Q: What does r2SCAN+rVV10 give for the etch step *ReF4 + *F → ReF5(g) (the Re is an adatom, and takes F from the terrace) on Re(0001) with 1.0×10¹⁴ cm⁻² F adsorbed on the terrace (1.05 nm² supercell)?
A: The interatomic Re-F distance in the activated complex (bond made by the reaction) is 2.53 Å, the length of the shortest of 3 scissile Re-F bonds in the transition-state geometry is 2.00 Å, the Re–F separation at the saddle point (longest of 3 bonds broken in the reaction) is 3.72 Å and the lower-bound estimate of the imaginary harmonic frequency at the transition state is 137 cm⁻¹.